{"compound": "CoMnVSi", "space_group": "F4̄3m, no. 216", "method": "DFT-PBEsol", "C12 [GPa]": 224.1, "C44 [GPa]": 135.9, "largest single-site spin moment (m_max) [μ_B]": 0.611, "Poisson's ratio (Voigt–Reuss–Hill average)": 0.339, "longitudinal wave velocity of the polycrystalline aggregate [km/s]": 7.245, "transverse sound velocity v_t of the polycrystalline aggregate [km/s]": 3.579}
{"compound": "ULaAs₂", "space_group": "P4/mmm, no. 123", "method": "DFT-PBEsol", "C12 [GPa]": 104.4, "C13 [GPa]": 11.51, "C33 [GPa]": 229.0, "C44 [GPa]": 27.41, "largest single-site spin moment (m_max) [μ_B]": 2.110, "Poisson's ratio (Voigt–Reuss–Hill average)": 0.280}
{"compound": "CoFeMnTi", "space_group": "F4̄3m, no. 216", "method": "DFT-PBEsol", "C12 [GPa]": 161.9, "C44 [GPa]": 110.2, "largest single-site spin moment (m_max) [μ_B]": 2.540, "Poisson's ratio (Voigt–Reuss–Hill average)": 0.307, "longitudinal wave velocity of the polycrystalline aggregate [km/s]": 6.577, "transverse sound velocity v_t of the polycrystalline aggregate [km/s]": 3.470}
{"compound": "Fe₂LaSi", "space_group": "R3̄m, no. 166", "method": "DFT-PBEsol", "C12 [GPa]": 100.9, "C13 [GPa]": 48.79, "C33 [GPa]": 155.9, "C44 [GPa]": 22.43, "largest single-site spin moment (m_max) [μ_B]": 1.335, "Poisson's ratio (Voigt–Reuss–Hill average)": 0.317}
{"compound": "NiPt₂Fe", "space_group": "I4̄m2, no. 119", "method": "DFT-PBEsol", "C12 [GPa]": 217.4, "C13 [GPa]": 196.6, "C33 [GPa]": 346.6, "C44 [GPa]": 113.3, "largest single-site spin moment (m_max) [μ_B]": 3.042, "Poisson's ratio (Voigt–Reuss–Hill average)": 0.339}
{"compound": "FeRh2Co", "space_group": "I-4m2", "method": "DFT-PBEsol", "C12 [GPa]": 190.9, "C13 [GPa]": 163.0, "C33 [GPa]": 341.8, "C44 [GPa]": 152.1, "largest single-site spin moment (m_max) [μ_B]": 2.589, "Poisson's ratio (Voigt–Reuss–Hill average)": 0.280}
{"compound": "FeMnTa₂", "space_group": "P4/mmm, no. 123", "method": "DFT-PBEsol", "C12 [GPa]": 160.2, "C13 [GPa]": 172.4, "C33 [GPa]": 405.7, "C44 [GPa]": 77.56, "largest single-site spin moment (m_max) [μ_B]": 0.951, "Poisson's ratio (Voigt–Reuss–Hill average)": 0.334}
{"compound": "MnSbTe", "space_group": "P3m1, no. 156", "method": "r²SCAN+rVV10", "C12 [GPa]": 15.89, "C13 [GPa]": 27.64, "C33 [GPa]": 39.06, "C44 [GPa]": 2.35, "largest single-site spin moment (m_max) [μ_B]": 3.419, "Poisson's ratio (Voigt–Reuss–Hill average)": 0.402}
{"compound": "MnSc₂Mg", "space_group": "P4/mmm, no. 123", "method": "DFT-PBEsol", "C12 [GPa]": 50.34, "C13 [GPa]": 45.46, "C33 [GPa]": 77.42, "C44 [GPa]": 45.51, "largest single-site spin moment (m_max) [μ_B]": 1.157, "Poisson's ratio (Voigt–Reuss–Hill average)": 0.281}
{"compound": "Mn₂NbHf", "space_group": "Fm3̄m, no. 225", "method": "DFT-PBEsol", "C12 [GPa]": 117.5, "C44 [GPa]": 54.13, "largest single-site spin moment (m_max) [μ_B]": 0.291, "Poisson's ratio (Voigt–Reuss–Hill average)": 0.331, "longitudinal wave velocity of the polycrystalline aggregate [km/s]": 5.321, "transverse sound velocity v_t of the polycrystalline aggregate [km/s]": 2.672}
{"compound": "Ti2CrCo", "space_group": "Fm-3m", "method": "DFT-r2SCAN", "remark": "doubtful", "C12 [GPa]": 72.40, "C44 [GPa]": 72.87, "largest single-site spin moment (m_max) [μ_B]": 2.521, "Poisson's ratio (Voigt–Reuss–Hill average)": 0.255, "longitudinal wave velocity of the polycrystalline aggregate [km/s]": 5.447, "transverse sound velocity v_t of the polycrystalline aggregate [km/s]": 3.123}
{"compound": "NiFeTe", "space_group": "P3̄m1, no. 164", "method": "rVV10", "C12 [GPa]": 80.49, "C13 [GPa]": 19.73, "C33 [GPa]": 55.44, "C44 [GPa]": 13.95, "Poisson's ratio (Voigt–Reuss–Hill average)": 0.324}